Calculated properties

Ti4CN3 [Pm-3m] (element: Ti) was studied in r2SCAN, harmonic, where its r2SCAN rms vibrational amplitude of Ti per Cartesian direction at 298 K equals 0.056 Å.